Computed values

Hf (10-10)/MoSSe monolayer (S side down) junction / r²SCAN+rVV10 with HSE06 band edges (remark: the sheet didn't stay whole; this method failed a lab check: a barrier's change between two contacts, against spectra) / barrier height ΦBn 1.213 eV / barrier height ΦBp 0.734 eV
tetragonal Zr5Te4 (110) on trigonal Rb2PtC2 (10-10) / r²SCAN+rVV10 with HSE06 band edges (remark: this method failed a lab check: a barrier's change between two metals on one substrate) / barrier height ΦBn 0.81 eV / barrier height ΦBp 0.68 eV